Simulation summary

compound & symmetry & system & theory & remark & result \\
\hline
cubic CuZn & Pm-3m & mode I cleavage on (100), cut between atomic planes 1.46 Å apart, with Zn outermost on one side and Cu on the other & r2SCAN & - & decohesion stress at 1.05 Å opening without atomic relaxation 16.9 GPa; decohesion stress at 1.4 Å opening without atomic relaxation 12.9 GPa; decohesion stress at 1.9 Å opening without atomic relaxation 7.98 GPa; decohesion stress at 2.6 Å opening without atomic relaxation 3.56 GPa; decohesion stress at 3.6 Å opening without atomic relaxation 1.08 GPa \\
cubic BAs (boron arsenide) & F-43m & mode I cleavage on (110), cut between atomic planes 1.69 Å apart, with B and As outermost on both sides & r2SCAN & - & decohesion stress at 0.15 Å opening without atomic relaxation 18.8 GPa; decohesion stress at 0.3 Å opening without atomic relaxation 29.6 GPa; decohesion stress at 0.45 Å opening without atomic relaxation 34.9 GPa; decohesion stress at 0.6 Å opening without atomic relaxation 36.4 GPa; decohesion stress at 0.8 Å opening without atomic relaxation 34.7 GPa; decohesion stress at 1.05 Å opening without atomic relaxation 29.2 GPa \\
orthorhombic Si2N2O (disilicon dinitride oxide) & Cmc21 & mode I cleavage on (010), sinoite structure, axes c < b < a, cut between atomic planes 1.37 Å apart, with N outermost on both sides & r2SCAN & - & decohesion stress at 0.15 Å opening without atomic relaxation 31.8 GPa; decohesion stress at 0.3 Å opening without atomic relaxation 46.3 GPa; decohesion stress at 0.45 Å opening without atomic relaxation 50.7 GPa; decohesion stress at 0.6 Å opening without atomic relaxation 49.6 GPa; decohesion stress at 0.8 Å opening without atomic relaxation 43.6 GPa; decohesion stress at 1.05 Å opening without atomic relaxation 33.6 GPa \\
Ir & Fm-3m & cleavage through a sheet of interstitial H in the (100) plane, 27.08 H per nm² or 2 per primitive cell of the plane, neutral cell, cut between atomic planes 1.92 Å apart & r2SCAN & the guests by themselves already part the crystal & decohesion stress at 2.2 Å opening without atomic relaxation 0.11 GPa \\
hexagonal ZrB2 (zirconium diboride) & P6/mmm & mode I cleavage on (10-11), AlB2-type structure, cut between atomic planes 1.45 Å apart, with B outermost on both sides & r2SCAN & - & decohesion stress at 1.05 Å opening without atomic relaxation 35.8 GPa; decohesion stress at 1.4 Å opening without atomic relaxation 23.3 GPa; decohesion stress at 1.9 Å opening without atomic relaxation 8.60 GPa; decohesion stress at 2.6 Å opening without atomic relaxation 2.40 GPa; decohesion stress at 3.6 Å opening without atomic relaxation 0.64 GPa \\
hexagonal AlN (aluminum nitride) & P63mc & mode I cleavage on (10-14), wurtzite structure, cut between atomic planes 0.38 Å apart, with Al outermost on both sides & r2SCAN & - & decohesion stress at 1.4 Å opening without atomic relaxation 32.4 GPa; decohesion stress at 1.9 Å opening without atomic relaxation 15.5 GPa; decohesion stress at 2.6 Å opening without atomic relaxation 5.88 GPa; decohesion stress at 3.6 Å opening without atomic relaxation 1.27 GPa \\
hexagonal NbSi2 (niobium disilicide) & P6222 & mode I cleavage on (0001), C40 structure, cut between atomic planes 2.19 Å apart, with Nb and Si outermost on both sides & r2SCAN & r2SCAN probably overstates the clean faces' magnetism & decohesion stress at 0.15 Å opening without atomic relaxation 20.6 GPa; decohesion stress at 0.3 Å opening without atomic relaxation 31.8 GPa; decohesion stress at 0.45 Å opening without atomic relaxation 36.4 GPa; decohesion stress at 0.54 Å opening without atomic relaxation 37.0 GPa; decohesion stress at 0.6 Å opening without atomic relaxation 36.8 GPa; decohesion stress at 0.8 Å opening without atomic relaxation 33.8 GPa \\
hexagonal HfB2 (hafnium diboride) & P6/mmm & mode I cleavage on (0001), AlB2-type structure, cut between atomic planes 1.74 Å apart, with B outermost on one side and Hf on the other & r2SCAN & r2SCAN probably overstates the clean faces' magnetism & decohesion stress at 0.15 Å opening without atomic relaxation 25.1 GPa; decohesion stress at 0.3 Å opening without atomic relaxation 40.3 GPa; decohesion stress at 0.45 Å opening without atomic relaxation 48.4 GPa; decohesion stress at 0.6 Å opening without atomic relaxation 51.8 GPa; decohesion stress at 0.67 Å opening without atomic relaxation 52.1 GPa; decohesion stress at 0.8 Å opening without atomic relaxation 51.0 GPa \\
cubic Mo (molybdenum) & Im-3m & (100) cleavage through a layer of substitutional P on Mo sites, 2.52 P per nm² or 1 per 4 primitive cells of the plane, neutral cell, cut between atomic planes 1.58 Å apart & r2SCAN & r2SCAN probably overstates the clean faces' magnetism & decohesion stress at 2.2 Å opening without atomic relaxation 10.7 GPa \\
tetragonal SnO (tin monoxide) & P4/nmm & mode I cleavage on (001), litharge structure, cut between atomic planes 2.48 Å apart, with Sn outermost on both sides & r²SCAN+rVV10 & - & decohesion stress at 1.4 Å opening without atomic relaxation 1.70 GPa; decohesion stress at 1.9 Å opening without atomic relaxation 1.36 GPa; decohesion stress at 2.6 Å opening without atomic relaxation 0.84 GPa; decohesion stress at 3.6 Å opening without atomic relaxation 0.38 GPa \\